Computed values

When a lead-on-germanium substitution in Be$_{2}$Ge$_{2}$PAs$_{3}$ [C2] (1 in 8) is calculated with PBEsol, the ΔE$_{sub}$ is 1.05 eV. We ran HSE06 on a substitutional Sb impurity at the Sn site (Sb_Sn) in stannite-type Cu₂HgSnTe₄ (site fraction 1/4) (remark: doubtful: it includes the strain energy of another functional's geometry) and found that its ΔE$_{sub}$ is 1.04 eV. When O substituting for N in La2ZnN2 [I4/mmm] (1 in 10) is calculated with SevenNet-l3i5 (machine-learned potential), the ΔE$_{sub}$ is -2.89 eV. When Sb substituting for Te (next to 2 Cd and 2 Zn) in CdZn3Te4 [P-4m2] (1 in 16) is calculated with r2SCAN, the ΔE$_{sub}$ is 1.57 eV. We ran HSE06 on a germanium-on-aluminum substitution (6-fold site) in Cu$_{2}$Al$_{3}$ [P-3m1] (1 in 18) and found that its ΔE$_{sub}$ is 1.04 eV. We ran r2SCAN on a tungsten-on-tantalum substitution (site 1 of 2) in Ta$_{4}$SnC$_{2}$As [P-6m2] (1 in 16) and found that its ΔE$_{sub}$ is 1.64 eV. When an aluminum-on-boron substitution (site 2 of 2) in β-copper tetraborate (1 in 16) is calculated with SOGGA (remark: doubtful: it includes the strain energy of another functional's geometry), the ΔE$_{sub}$ is 0.18 eV. We ran HSE06 on a selenium-on-carbon substitution (next to 3 Nb and 3 Ti) in TiNb$_{3}$C$_{2}$N$_{2}$ [R3m] (1 in 8) (remark: doubtful) and found that its ΔE$_{sub}$ is 2.82 eV. We ran HSE06 on a phosphorus-on-germanium substitution (site 4 of 5) in SnGe$_{5}$ [P6$_{3}$mc] (1 in 40) (remark: doubtful: it includes the strain energy of another functional's geometry) and found that its ΔE$_{sub}$ is 0.53 eV. When Mn substituting for Ag in LaAgO [P4/nmm] (1 in 8) is calculated with r2SCAN+rVV10, the ΔE$_{sub}$ is 1.03 eV. When a gold-on-cobalt substitution in Ru$_{6}$CoCuAl$_{8}$ [P4/mmm] (1 in 4) is calculated with MACE-MPA-0 (machine-learned potential), the ΔE$_{sub}$ is -0.01 eV. When Co substituting for Ru (site 1 of 2) in Ca2Ru2O7 [Imma] (1 in 8) is calculated with PBEsol, the ΔE$_{sub}$ is 0.92 eV. When Mn substituting for Ti in Ti2Co3Si [P63/mmc] (1 in 12) is calculated with r2SCAN+rVV10 (remark: doubtful: it includes the strain energy of another functional's geometry), the ΔE$_{sub}$ is 0.67 eV. When an aluminum-on-gallium substitution in TiCoPtGa [R3m] (1 in 8) is calculated with r2SCAN, the ΔE$_{sub}$ is -0.64 eV. We ran HSE06 on a niobium-on-titanium substitution in TiMoMn$_{4}$ [F-43m] (1 in 4) and found that its ΔE$_{sub}$ is 0.28 eV. We ran r2SCAN+rVV10 on Rh substituting for Ta in θ-TaN [P-6m2] (1 in 18) and found that its ΔE$_{sub}$ is 3.92 eV. We ran r2SCAN+SOC on a palladium-on-antimony substitution in famatinite-type Cu$_{3}$SbSe$_{4}$ (1 in 4) (remark: doubtful: it includes the strain energy of another functional's geometry) and found that its ΔE$_{sub}$ is 0.33 eV. When Mg substituting for Ca in SrCaNb2O6 [I-42m] (1 in 4) is calculated with PBEsol, the ΔE$_{sub}$ is 2.26 eV. We ran PBEsol on Ru substituting for Pt in fluorite-type PtSn2 [Fm-3m] (1 in 8) (remark: doubtful) and found that its ΔE$_{sub}$ is 0.83 eV. We ran rev-vdW-DF2 on a tungsten-on-bismuth substitution in PtBiSe [P2$_{1}$3] (1 in 8) (remark: doubtful: it includes the strain energy of another functional's geometry) and found that its ΔE$_{sub}$ is 2.58 eV. When a bismuth-on-mercury substitution in K$_{2}$HgGeI$_{6}$ [R3] (1 in 4) is calculated with PBEsol, the ΔE$_{sub}$ is 0.15 eV. We ran r2SCAN+SOC on a sulfur-on-tellurium substitution in Nb$_{2}$Te [P4/nmm] (1 in 8) (remark: doubtful: it includes the strain energy of another functional's geometry) and found that its ΔE$_{sub}$ is -1.37 eV. We ran LDA on a zinc-on-indium substitution in In$_{2}$Bi$_{2}$Te$_{5}$ [P-3m1] (1 in 8) (remark: doubtful: it includes the strain energy of another functional's geometry) and found that its ΔE$_{sub}$ is 0.27 eV. We ran SOGGA11 on an antimony-on-tungsten substitution in tungsten digermanide [I4/mmm] (1 in 9) and found that its ΔE$_{sub}$ is 3.30 eV.